{"formula": "bismuth cobalt telluride (Bi₂CoTe₅)", "sg": "I4/mmm, No. 139", "xc": "r2SCAN+rVV10", "volume [Å³/atom]": 30.3}
{"formula": "Cu3Mn2SbO6", "sg": "C2/m", "xc": "r2SCAN+U", "net magnetic moment [μB/atom]": 0.00}
{"formula": "Cr4InGeC2", "sg": "P63/mmc", "case": "(10-11) surface", "xc": "r2SCAN", "surface energy [J/m2]": 1.63}
{"formula": "nickel iridium oxide (NiIr₂O₅)", "sg": "Cm, No. 8", "xc": "r2SCAN+U", "volume [Å³/atom]": 10.5}
{"formula": "intermetallic CoPdZn₂", "sg": "P4/mmm, No. 123", "xc": "r2SCAN", "density [g/cm³]": 9.39, "energy above competing phases [meV/atom]": 78, "cohesive energy [eV/atom]": 3.20, "states at Fermi level [per eV per atom]": 0.29}
{"formula": "C₃Sb₅As", "sg": "P-1, No. 2", "xc": "r2SCAN+rVV10", "volume [Å³/atom]": 23.0}
{"formula": "potassium barium tin telluride (K₂BaSnTe₄)", "sg": "I-42m, No. 121", "xc": "r2SCAN+rVV10", "net magnetic moment [μB/atom]": 0.00}
{"formula": "intermetallic HfMn₂Be₃", "sg": "P6/mmm, No. 191", "xc": "r2SCAN", "density [g/cm³]": 7.07, "energy above competing phases [meV/atom]": 139, "cohesive energy [eV/atom]": 4.13, "states at Fermi level [per eV per atom]": 0.07}
{"formula": "PtY₂P₂S", "sg": "Cm, No. 8", "xc": "r2SCAN+rVV10", "volume [Å³/atom]": 19.9}
{"formula": "niobium vanadium sulfide (NbVS₃)", "sg": "P-3c1, No. 165", "xc": "r2SCAN+rVV10", "density [g/cm³]": 4.57, "energy above competing phases [meV/atom]": 20, "cohesive energy [eV/atom]": 5.54}
{"formula": "tetragonal Fe₂BaAs₂", "sg": "I4/mmm, No. 139", "xc": "PBEsol", "theoretical band gap [eV]": 0.00, "experiment": "Fe2BaAs2 (phase not stated): band gap 0 eV (a metal, no gap)"}
{"formula": "nickel cobalt molybdenum oxide (Ni₂CoMoO₆)", "sg": "Pna2₁, No. 33", "xc": "r2SCAN+U", "largest atomic moment [μB]": 2.55, "lead of parallel spins over the best other order [meV per magnetic atom]": -15}
{"formula": "HfNb2O7", "sg": "C2/c", "xc": "r2SCAN", "formation energy [eV/atom]": -3.15}
{"formula": "CdAg₂GeO₄", "sg": "Pbcn, No. 60", "xc": "r2SCAN", "volume [Å³/atom]": 13.2}
{"formula": "MnRhO₅Se", "sg": "Pc, No. 7", "xc": "r2SCAN+U+rVV10", "volume [Å³/atom]": 11.2}
{"formula": "Sc4TiMn2Ni", "sg": "R-3m", "xc": "r2SCAN", "shear modulus [GPa]": 40, "Young's modulus [GPa]": 102}